Simulation summary

We ran PBEsol on r²SCAN+rVV10 geometries on a free-standing (101)-cut membrane of rutile-structured TiO$_{2}$ (P42/mnm) comprising 6 cationic layers (2×1 slab model with a 50 Å² cross section, 2 HF added to each of its two faces) (remark: not checked against measurements; these methods wrongly put other TiO2 phases below rutile) and found that its 0 K formation energy E$_{f}$ relative to bulk rutile (P42/mnm) and HF(g) is -8.6 meV per cation.